Simulation summary

## La$_3$Ge$_5$ (Cmcm)
r2SCAN results
ratio of absorption cross-section to particle volume for a small sphere suspended in water at wavelengths of 400 to 700 nm: 12 μm²/μm³
ratio of absorption cross-section to particle volume for a small sphere suspended in water at wavelengths of 700 to 1350 nm: 6.0 μm²/μm³

## C$_4$H$_3$O$_2$N$_2$I (P2$_1$)
r2SCAN+rVV10 results
shear modulus of elasticity: 7.1 GPa
elastic modulus (E): 18.6 GPa
Poisson's coefficient ν: 0.30
density ρ: 2.66 g/cc
hydrostatic bulk modulus: 14.7 GPa
elastic anisotropy index Aᵁ: 3.3

## ZnRuTeO$_6$ (P4$_2$nm)
r2SCAN shifted to the HSE06 gap results
long-wavelength limit of the optical refractive index n$_∞$: 2.41
high-frequency dielectric constant ε$_∞$: 5.82
refractive index at 589 nm: 2.60
birefringence Δn at long wavelengths: 0.245
birefringence at a wavelength of 589 nm: 0.336
photon energy at which the direct absorption coefficient reaches 1 μm⁻¹: 2.40 eV

## ScHfCo$_4$ (F-43m)
r2SCAN results
EFG tensor eigenvalue V$_{zz}$ for Sc: 0.00 ×10²¹ V/m²
EFG tensor eigenvalue V$_{zz}$ for Hf: 0.00 ×10²¹ V/m²
EFG tensor eigenvalue V$_{zz}$ for Co: -4.78 ×10²¹ V/m²
EFG asymmetry (Co): 0.00
unsigned quadrupole coupling constant (QCC) of Co: 48.6 MHz
Co NQR frequency ν$_{NQR}$ (highest line): 10.4 MHz